Calculated properties

Q: What does ωB97M-V//ωB97X-D3(BJ) give for non-resonant production of the Lu⁺/S⁻ ion pair by electron impact on gaseous LuS (remark: not checked against measurements)?
A: The thermodynamic threshold energy at 0 K is 8.13 eV.

Q: What does RPBE//rev-vdW-DF2 give for RuF₄/RuAl(100) (Al-terminated) (remark: the same calculation in rev-vdW-DF2 missed its lab check)?
A: The adsorption energy E_ads (negative = bound) is -7.14 eV and the formation energy (reference species: Ru(s), HF(g), H₂(g)) is -3.57 eV.

Q: What does PBE0-D3(BJ)/SMD//B3LYP-D4 give for HF-induced Si–O bond rupture in the HSQ model compound SiH₃–OSiH₃ in aqueous media (3 further explicit waters, etchant at 1 mol/L, associative path) (remark: this method missed its lab check)?
A: The activation free energy at 25 °C (largest rise from the reactants or any earlier minimum) is 51.0 kJ/mol and the lg(k/s⁻¹) per bond from Eyring theory at 25 °C and c(etchant) = 1 mol/L is 3.9.

Q: What does B2GP-PLYP-D3(BJ)//ωB97X-D3(BJ) give for the gas-phase dissociative ionization e⁻ + Si(O)Me → SiO + CH3⁺ + 2 e⁻ (remark: not checked against measurements)?
A: The thermodynamic threshold energy at 0 K is 10.69 eV.

Task: estimate the r²SCAN molecular dynamics result for one impact of a neutral 25 eV F atom on clean (110)-oriented tungsten surface (incident along the normal, on a line that passes 0.87 Å from W at the top and 0.84 Å from W 2.1 Å below the top, slab at 0 K, depths below the host's highest atom, negative above it) (remark: one trajectory, not a mean).
Answer: net potential-energy increase ΔEp after 0.5 fs -1.96 eV, net potential-energy increase ΔEp after 4.3 fs -3.28 eV, net potential-energy increase ΔEp after 8 fs -4.28 eV, net potential-energy increase ΔEp after 11.8 fs 4.16 eV, net potential-energy increase ΔEp after 13.8 fs 12.69 eV and net potential-energy increase ΔEp after 17 fs 2.97 eV

Q: What does DD-PBE0 on HSE06 geometries give for interstitial H next to interstitial H in monoclinic HfO2 (P21/c) (charge -1, spin 1/2, about Ci symmetry, nucleus: H with 1 H at 0.84 Å and 2 Hf at 2.05 to 2.48 Å, part of the defect and with the most spin, mean of 2 alike) (remark: this charge is never the stable one)?
A: The isotropic hyperfine constant a of the ¹H nucleus is 138 MHz, the T(¹H) (A∥ = A_iso + 2T) is 14.0 MHz and the spin density integrated over the atom's Voronoi cell is 0.208 electrons.

Task: estimate the r²SCAN+rVV10 result for hexafluoroacetylacetone (enol) adsorbed on bare Ru(0001) (coverage 0.99 per nm², intact).
Answer: Bader charge on the adsorbate (net, positive for electron loss) -1.08 e and ΔΦ_ads 0.08 eV

Q: What does r²SCAN+rVV10 give for the reaction NMe3 → C3H8N* + H* (by C-H scission; NMe3 = trimethylamine) on Mo (110), bare (1.12 nm² cell) (remark: not checked against measurements)?
A: The reaction energy to the adsorbed products, relative to the separated reactants is -2.16 eV.

Q: What does HSE06 on r²SCAN geometries give for an O atom (bonded to 1 Ga and 3 Zn at 1.83 to 2.15 Å) in amorphous InGaZnO4 (cooled at 270 K/ps) (defect-free, quenched sample 8) (remark: such values missed their lab check; a learned potential made the glass)?
A: The ¹⁷O C_Q is -3.25 MHz.

Q: What does r²SCAN+rVV10 give for tetragonal P42/nmc HfO₂ with Gd substituting 3.12% of the cation sites and F substituting 1.56% of the anion sites (stress-free, one quasi-random Hf31GdO63F cell)?
A: The theoretical density is 10.490 g/cm^3.

Q: What does rev-vdW-DF2 with HSE06 band edges give for interstitial boron (Bᵢ) in rutile magnesium difluoride (P4₂/mnm, no. 136) (with the pure elements as reservoirs) (remark: a lower state may be missing; an unsure finite-size correction; not checked against measurements)?
A: The formation energy ΔEf with the Fermi level at the center of the bandgap is 3.25 eV and the lowest-formation-energy charge state at midgap is 3 e.

Task: estimate the r²SCAN + SOC result for ScCu4In (F-43m) (r2SCAN structure).
Answer: average Fermi velocity 4.48 ×10⁵ m/s

Task: estimate the LAK on r²SCAN geometries result for an O atom (bonded to 1 In, 1 Ga and 1 Zn; 3.93 Å from the defect) at an O vacancy holding one H (charge +1; as H on metal; the missing O was bonded to 1 Ga and 2 Zn; nearest metals Ga at 1.8 Å, Zn at 1.9 Å, Zn at 2.3 Å, Zn at 2.6 Å and Ga at 3.3 Å) in amorphous multicomponent oxide with In, Ga and Zn cations in a mole ratio of 1:3:6 (remark: such values missed their lab check; a learned potential made the glass).
Answer: ¹⁷O C_Q 5.01 MHz

Q: What does binary-encounter-Bethe (BEB) theory on Hartree-Fock orbitals with an ωB97M-V threshold give for gaseous GaCl2(NEt2) (name: dichloro(diethylamido)gallium) (remark: not checked against measurements)?
A: The Maxwell-averaged electron ionisation rate coefficient ⟨σv⟩ at Te = 2 eV is 4.1e-16 m³/s, the Maxwell-averaged electron ionisation rate coefficient ⟨σv⟩ at Te = 3 eV is 3.5e-15 m³/s, the Maxwell-averaged electron ionisation rate coefficient ⟨σv⟩ at Te = 5 eV is 2.4e-14 m³/s and the Maxwell-averaged electron ionisation rate coefficient ⟨σv⟩ at Te = 10 eV is 1.4e-13 m³/s.

Q: What does CCSD(T)//ωB97X-D3(BJ) give for the gas-phase electron-impact dissociative ionization e + MnOF → MnF⁺ + O + 2e (remark: not checked against measurements)?
A: The thermodynamic threshold energy at 0 K is 12.02 eV.

Q: What does CCSD(T)//ωB97X-D3(BJ) give for the gas-phase dissociative electron attachment e⁻ + WF4Cl → WF4⁻ + Cl (remark: not checked against measurements)?
A: The thermodynamic threshold energy at 0 K is 1.07 eV.